Calculated properties

## monoclinic NbPd$_{6}$Pt$_{2}$ in #12
DFT-PBEsol results
wavenumber of the lowest-lying optical phonon at the Brillouin zone centre (negative if imaginary): 105.4 cm-1

## orthorhombic GeMgPb$_{2}$Se$_{4}$ in #25
MN15 results
computed energy gap: 1.92 eV